Computed values

[r²SCAN on HSE06 geometries] α-quartz GeO2, Y substitutional on Ge, charge 0, spin 1/2, about C1 symmetry, nucleus: Ge with 4 O at 1.73 to 1.81 Å, 1.81 Å from the atom with the most spin (remark: a lower, rearranged state exists): e²qQ/h of ⁷³Ge = -16.5 MHz, local spin population from Voronoi analysis = -0.010 electrons